DFT results

Within HISS, a Sr dopant on a Hf site paired with a H interstitial (Sr_Hf–Hᵢ) in m-hafnium oxide (spin magnetic moments of 0 and 1 μB in charge states +1 and 0, respectively) (remark: one charge is never the lowest (negative U); from an extrapolated curve; such values missed their lab check) is found to have an E_rel (q = +1, from the q = 0 geometry) of 3.07 eV and a Huang-Rhys parameter for charge state +1, from the relaxed geometry of charge state 0 of 68.